Computed values

Task: estimate the r2SCAN meta-GGA result for tin(II) oxide (SnO) (space group P2_12_12_1, #19).
Answer: mean longitudinal polar phonon 59 meV

Q: What does r2SCAN+rVV10 and r2SCAN give for RbAgHfTe3 (space group P2_1/m, #11)?
A: The mean longitudinal polar phonon is 17 meV.

Q: What does r2SCAN meta-GGA give for ordered ZnSe0.875S0.125 (space group F-43m, #216)?
A: The mean longitudinal polar phonon is 32 meV.

Task: estimate the r2SCAN+rVV10 and r2SCAN result for CsLuS2 (space group R-3m, #166).
Answer: mean longitudinal polar phonon 33 meV

Q: What does r2SCAN meta-GGA give for half-Heusler TaCoSn (space group F-43m, #216)?
A: The mean longitudinal polar phonon is 38 meV.

Q: What does r2SCAN meta-GGA give for mullite-type PbAlO(BO3)?
A: The mean longitudinal polar phonon is 60 meV.

Q: What does r2SCAN meta-GGA give for ordered Ga0.5Al0.5N (space group Pmc2_1, #26)?
A: The mean longitudinal polar phonon is 100 meV.

Task: estimate the r2SCAN+rVV10 and r2SCAN result for CsSmCdTe3 (space group Cmcm, #63).
Answer: mean longitudinal polar phonon 16 meV

Task: estimate the r2SCAN meta-GGA result for CuGaSnS4 (space group I-4, #82).
Answer: mean longitudinal polar phonon 34 meV

Task: estimate the r2SCAN meta-GGA result for Cd2Si2As3P (space group C2, #5).
Answer: mean longitudinal polar phonon 30 meV

Task: estimate the r2SCAN+rVV10 and r2SCAN result for Sr3Mg2Cu2Sb4 (space group P-3m1, #164).
Answer: mean longitudinal polar phonon 21 meV

Task: estimate the r2SCAN+rVV10 and r2SCAN result for silicon monophosphide (SiP) (space group R-3m, #166).
Answer: mean longitudinal polar phonon 62 meV

Task: estimate the r2SCAN meta-GGA result for La2Hf2O5Se2 (space group I4/mmm, #139).
Answer: mean longitudinal polar phonon 55 meV

Q: What does r2SCAN+rVV10 and r2SCAN give for Ba2Bi2O2Te3 (space group C2/m, #12)?
A: The mean longitudinal polar phonon is 20 meV.

Task: estimate the r2SCAN meta-GGA result for LiInS2 (space group Pna21).
Answer: mean longitudinal polar phonon 42 meV

Q: What does r2SCAN+rVV10 and r2SCAN give for SrCd2Sb2 (space group P-3m1, #164)?
A: The mean longitudinal polar phonon is 20 meV.

Q: What does r2SCAN+rVV10 and r2SCAN give for ordered Mg0.5Cd0.5Se (space group P3m1, #156)?
A: The mean longitudinal polar phonon is 31 meV.

Q: What does r2SCAN+rVV10 and r2SCAN give for Na4SnSe4 (space group P-42_1c, #114)?
A: The mean longitudinal polar phonon is 24 meV.

Task: estimate the r2SCAN+rVV10 and r2SCAN result for γ-indium sesquiselenide.
Answer: mean longitudinal polar phonon 21 meV

Q: What does r2SCAN meta-GGA give for CaLa2PdO6 (space group P2_1/c, #14)?
A: The mean longitudinal polar phonon is 52 meV.

Q: What does r2SCAN+rVV10 and r2SCAN give for SrCa2P2 (space group P-3m1, #164)?
A: The mean longitudinal polar phonon is 34 meV.

Task: estimate the r2SCAN meta-GGA result for Ho2O2Se (space group P-3m1, #164).
Answer: mean longitudinal polar phonon 51 meV

Task: estimate the r2SCAN+rVV10 and r2SCAN result for gallium sesquitelluride (Ga2Te3) (space group Cc, #9).
Answer: mean longitudinal polar phonon 19 meV

Q: What does r2SCAN+rVV10 and r2SCAN give for Sr3BiN (space group P6_3/mmc, #194)?
A: The mean longitudinal polar phonon is 23 meV.